Calculated properties

Task: estimate the DFT-PBE result for Ca₃SSe₂ in P6̄m2, No. 187 (remark: without LO-TO splitting).
Answer: highest zone-center phonon 278 cm⁻¹

Task: estimate the PET-MAD-S 1.6 (machine-learned potential) result for Al2CS in R3m (remark: without LO-TO splitting).
Answer: highest zone-center phonon 617 cm⁻¹

Task: estimate the DFT-PBEsol result for In₂AlAs₂Sb in P3m1, No. 156 (remark: without LO-TO splitting).
Answer: highest zone-center phonon 344 cm⁻¹

Q: What does PET-OMat-S (machine-learned potential) give for WSiGe in Pmmn, No. 59 (remark: without LO-TO splitting)?
A: The highest zone-center phonon is 402 cm⁻¹.

Q: What does MACE-MPA-0 (machine-learned potential) give for CuAl₄ in C2/m, No. 12 (remark: without LO-TO splitting)?
A: The highest zone-center phonon is 287 cm⁻¹.

Q: What does PET-OMat-S (machine-learned potential) give for Fe₂GeSi in P2₁, No. 4 (remark: without LO-TO splitting)?
A: The highest zone-center phonon is 428 cm⁻¹.

Task: estimate the DFT-PBE result for Ta₃Ge₂Si₄ in C222, No. 21 (remark: without LO-TO splitting).
Answer: highest zone-center phonon 395 cm⁻¹

Task: estimate the DFT-PBEsol result for MnSiSb₂ in P3m1, No. 156 (remark: without LO-TO splitting).
Answer: highest zone-center phonon 364 cm⁻¹

Q: What does SevenNet-l3i5+D3(BJ) (machine-learned potential) give for HfSn₂SSe₅ in Cm, No. 8 (remark: without LO-TO splitting)?
A: The highest zone-center phonon is 287 cm⁻¹.

Task: estimate the DFT-PBEsol result for Sn₂Sb₂Te₅ in Cm, No. 8 (remark: without LO-TO splitting).
Answer: highest zone-center phonon 134 cm⁻¹

Task: estimate the PET-OMat-S (machine-learned potential) result for V₂NbTa₂C₅ in Immm, No. 71 (remark: without LO-TO splitting).
Answer: highest zone-center phonon 701 cm⁻¹

Task: estimate the DFT (LDA) result for TaVF in Cm, No. 8 (remark: without LO-TO splitting).
Answer: highest zone-center phonon 420 cm⁻¹